First-principles data

| crystal | system | theory | remark | result |
|---|---|---|---|---|
| OH-covered Cu$_{2}$O(100) (5.6 bridging OH per nm²), a model for native Cu oxide | tetrakis(ethylmethylamido)hafnium adsorbed, surface cell area 1.43 nm² | transition-state theory on r2SCAN+rVV10 | not checked against measurements | activation energy for molecular desorption from the Arrhenius equation at 250 °C 1.43 eV; log10 of the pre-exponential for desorption of the adsorbed molecule without reaction, in s⁻¹, at 250 °C 21.7; log10 of the molecular desorption rate constant in s⁻¹ at 150 °C 4.7; log10 of the molecular desorption rate constant in s⁻¹ at 250 °C 7.9; log10 of the molecular desorption rate constant in s⁻¹ at 350 °C 10.1; log10 of the molecular desorption rate constant in s⁻¹ at 450 °C 11.7 |
| NH$_{2}$/NH-terminated amorphous Si$_{3}$N$_{4}$ (4.3 NH$_{2}$/nm², 4.3 NH/nm²) | trichloro(cyclopentadienyl)hafnium adsorbed, surface cell area 1.16 nm² | transition-state theory on optB88-vdW//r2SCAN+rVV10 | not checked against measurements; one patch of a glass that a learned potential made; the slab has a lower form | activation energy for molecular desorption from the Arrhenius equation at 250 °C 1.35 eV; log10 of the molecular desorption rate constant in s⁻¹ at 150 °C 3.6; log10 of the molecular desorption rate constant in s⁻¹ at 250 °C 6.7; log10 of the molecular desorption rate constant in s⁻¹ at 350 °C 8.8; log10 of the molecular desorption rate constant in s⁻¹ at 450 °C 10.2 |